* Pb2ZnF6 in Fm-3m: hybrid DFT (HSE06) computed band-gap energy 4.96 eV
* La(CN2)Cl in Pnma: hybrid DFT (HSE06) computed smallest direct band-gap energy Eg,dir 5.03 eV
* Ni2BeSi2 in I4/mmm: DFT (r2SCAN) volume per atom 10.9 A^3/atom
* Mg3ZnSe4 in I-42m: an optimally tuned hybrid (PBE-based, with a spin-orbit correction) computed smallest vertical gap minus fundamental gap at the optimally tuned hybrid level 0.00 eV
* ScAu2GaSi in I4mm: DFT (r2SCAN) volume per atom 18.1 A^3/atom
* CsCuThS3 in Cmcm: DFT (r2SCAN) volume per atom 28.1 A^3/atom
* Cr2CoC in Pnma: DFT (PBE) net magnetization 0.00 μ_B/atom
* K4(CO3)(O2) in P21: DFT (r2SCAN) formation energy per atom -1.60 eV/atom